Simulation summary

Mo₂Ta (I4/mmm); WC; computed energy gap 0.00 eV